Calculated properties

HSE06 gives substitutional calcium on the yttrium site (Ca_{Y}) in beta-yttrium fluoride a distance from the Ca atom to its nearest neighbour, F (charge +1) of 2.28 Å, a displacement of the Ca atom from the lattice site (charge +1) of 0.19 Å, a distance from the Ca atom to its nearest neighbour, F (charge 0) of 2.22 Å, a displacement of the Ca atom from the lattice site (charge 0) of 0.24 Å, a distance from the Ca atom to its nearest neighbour, F (charge -1) of 2.35 Å and a displacement of the Ca atom from the lattice site (charge -1) of 0.05 Å. RPBE on r2SCAN geometries gives one impact of a neutral 25 eV C atom on bare Si(100)-p(2×2) surface with asymmetric dimers (impacting along the normal, in-plane distances 1.79 Å from the uppermost Si and 0.84 Å from an Si 1.4 Å below the top, at 0 K, when the force on the projectile peaks) (remark: not checked against measurements; one trajectory, not a mean) a potential energy (relative to the slab at rest and the projectile far away) of 7.80 eV. r2SCAN+rVV10 gives EtSH adsorbed on AlN(10-10), with one OH on each top Al and one H on each top N (coverage 1.08 per nm², intact) (remark: the surface is metastable, as it has a lower form) a deformation energy of the surface of 0.11 eV, a deformation energy of the adsorbate of 0.01 eV, an interaction energy of the deformed adsorbate and surface of -0.59 eV and a nonlocal dispersion term of the adsorption energy of -0.23 eV. r²SCAN gives the F_Co–O_i pair (with F off-center) in cobalt (Fm3̄m) (supercell size: 108 sites) (remark: not checked against measurements; r2SCAN overstates cobalt's moment; may include binding to the vacancy beside F; the interaction reaches far, so further shells and periodic images may matter) a binding energy (of the most stable configuration found, positive if they attract) of 1.232 eV. DD-r2SCAN predicts that the tin–vacancy complex (Sn_{Si}–V_{Si}) in alpha-quartz silica (P3₂21) (net magnetization 1 μB (q = -1), 0 μB (q = -2), metastable geometry for q = -2) (remark: the same atoms are lower as another defect; it has rearranged away from the named sites; one vibration describes it poorly; such values missed their lab check) has a Huang Rhys factor (charge -1, from the geometry of charge -2) of 100, an effective phonon energy (charge -1, along the -1/-2 configuration coordinate) of 17 meV, a Huang Rhys factor (charge -2, from the geometry of charge -1) of 74, an effective phonon energy (charge -2, along the -1/-2 configuration coordinate) of 20 meV and an emission width at 0 K (electron capture at charge -1) of 0.53 eV. r²SCAN gives the fluorine–hydrogen complex (F_{O}–Hᵢ) in α-alumina (net magnetization 1 μB (q = -1), 0 μB (q = -2), metastable geometry for q = -1) (remark: one charge is never the lowest (negative U); it has rearranged away from the named sites; this method missed its lab check) a transition level above valence band (-1/-2) of 6.45 eV and a transition level below conduction band (-1/-2) of 0.70 eV. transition-state theory with Eckart tunneling on ωB97M-V//ωB97X-D3(BJ) gives the metathesis reaction In(CH₃)₃ + GeH₄ → InH(CH₃)₂ + GeH₃CH₃ in the gas phase (remark: not checked against measurements) a log10 of the reaction probability per collision (100 °C, high-pressure limit) of -25.1, a log10 of the reaction probability per collision (200 °C, high-pressure limit) of -20.8, a log10 of the reaction probability per collision (300 °C, high-pressure limit) of -17.9 and a log10 of the reaction probability per collision (400 °C, high-pressure limit) of -15.8. r2SCAN with HSE06 band edges gives substitutional rhenium on the aluminum site (Re_{Al}) in ordered Ga₀.₈₇₅Al₀.₁₂₅As (F4̄3m) (ordered alloy) a highest stable charge of 1 e and a lowest stable charge of 0.00 e. G0W0@ωB97X-D3(BJ)//ωB97X-D3(BJ) gives gaseous Ga(OAc)3 (name: tris(acetato)gallium) a binding energy of occupied level 1 (counted from the highest, with levels of like energy grouped) of 11.0 eV. ωB97M-V/SMD//B3LYP-D4 predicts that the SiH(SiH₃)₂-SiH₃ + HO₂⁻ reaction in water (Si–Si bond oxidation, silicon cluster model) (multistep oxidation in 1 M etchant with 2 extra explicit solvent waters) (remark: this method missed its lab check) has a gas-phase electronic part of the Gibbs energy barrier at 25 °C of -103.4 kJ/mol, a continuum solvation part of the Gibbs energy barrier at 25 °C of 98.5 kJ/mol, a zero-point part of the Gibbs energy barrier at 25 °C of 7.0 kJ/mol, a thermal enthalpy part of the Gibbs energy barrier at 25 °C of -1.0 kJ/mol and an entropic (-TΔS) part of the Gibbs energy barrier at 25 °C of 54.1 kJ/mol. optB88-vdW//rev-vdW-DF2 gives AlH(CH3)2 adsorbed on Al-terminated θ-CuAl2(001) precovered with 2.2 hfac per nm² (1.83 nm² cell, hfac: hexafluoroacetylacetonate) (remark: the same calculation in rev-vdW-DF2 missed its lab check on clean surfaces; the layer rearranges into a lower form than its reference; the search may have missed a lower arrangement of the layer; the clean surface's cell may differ in width) a change in adsorption energy from the clean surface (positive if weaker) of 0.01 eV. r²SCAN gives an O atom (bonded to 2 Ga and 1 Zn; 3.74 Å from the defect) at an O vacancy (charge 0; the missing O was bonded to 1 Ga and 2 Zn; nearest metals Ga at 1.4 Å, Zn at 1.5 Å, Zn at 1.8 Å, Ga at 3.3 Å and Ga at 3.4 Å) in amorphous ternary oxide containing gallium and zinc in a mole ratio of 1 to 1 (remark: such values missed their lab check; a learned potential made the glass) a quadrupole coupling C_Q of ¹⁷O of 5.26 MHz and a field-gradient asymmetry η of 0.33. RPBE//rev-vdW-DF2 gives SiH3SiH2SiH2 adsorbed on Si-terminated CoSi2(111) precovered with 2.7 Me-amd per nm² (1.49 nm² cell, Me-amd: N,N'-dimethylacetamidinate) (remark: the same calculation in rev-vdW-DF2 missed its lab check on clean surfaces; a pose with a barely broken bond is lower; an adsorbed state may be short-lived; the layer has a lower arrangement that the search missed; the clean surface was searched harder than the layer; the clean surface's cell may differ in width) a change in adsorption energy from the clean surface (positive if weaker) of 0.56 eV. r²SCAN predicts that an In atom (bonded to 5 O; 3.73 Å from the defect) at interstitial H (charge +1; as a hydroxyl; nearest metals Zn at 2.4 Å, Zn at 2.4 Å, Zn at 2.7 Å, In at 2.8 Å and Ga at 2.9 Å) in low-density amorphous InGaZnO₄ (5.24 g/cm³) (remark: not checked against measurements; a learned potential made the glass; includes a lasting rearrangement of the glass; without the cell's charged background, about 0.2 eV higher per unit of positive charge; with the core hole its sign may differ) has an initial-state In 1s binding-energy shift (relative to its element's mean in the defect-free film) of 0.23 eV and an initial-state In 1s binding-energy shift (relative to the same atom without the defect) of 0.16 eV. HSE06 on r2SCAN+rVV10 geometries predicts that wurtzite-type AlN with boron substituted on 12.5% and gadolinium on 12.5% of the cation sites (zero stress, one Al₃₆B₆Gd₆N₄₈ SQS supercell, best unconstrained minimum-energy path found for switching 48 f.u.) (remark: not checked against measurements) has a switching barrier of 38.0 meV per formula unit. TASK on r2SCAN+rVV10 geometries gives a shorted metal-ferroelectric-metal structure of Pca2_1 Hf₀.₅Zr₀.₅O₂(001) with W(110) as top and bottom electrodes (8 cation planes thick, ordered alloy, bcc W strained to fit the film, abrupt single-domain model, polarization counted from cubic fluorite, with Ti in place of all the outermost cations at its top interface) (remark: not checked against measurements; such voltages were far off in lab checks, mostly with the wrong sign) a built-in voltage (top electron barrier minus bottom, at zero displacement field) of 0.20 V.